Calculated properties

DFT (LDA) run on Ba7SrS8 [P-6m2] (remark: doubtful: it includes the strain energy of another functional's geometry) finished: energy relative to the composition-weighted average of BaS and SrS in their P63/mmc forms = 7.124 meV/atom